Calculations on P on N's site next to a vacancy of N in wurtzite GaN (P63mc) (charge 0, spin 1/2, about Cs symmetry, nucleus: Ga with 4 N at 1.93 to 1.94 Å, 6.19 Å from the atom with the most spin) with DD-PBE0 on HSE06 geometries (remark: the isotropic part lacks core polarization) yield an isotropic ⁶⁹Ga hyperfine coupling a of 60.1 MHz and an axial ⁶⁹Ga hyperfine coupling b (A∥ = a + 2b) of 4.92 MHz.